DFT results

OsAl (Pm$\bar{3}$m), In diffusing by the vacancy mechanism, on Al's site, paired with a vacancy of Al | r²SCAN (remark: not checked against measurements; in the lowest pair an atom of Os has filled the Al vacancy and left its own site empty) | impurity–vacancy binding energy (positive if attractive): 0.66 eV
TiSi (Pnma), Cu migration by the vacancy mechanism, on Si's site, paired with a vacancy of Si, axes b < c < a | PBEsol on r2SCAN geometries (remark: not checked against measurements) | impurity–vacancy binding energy (positive if attractive): -0.04 eV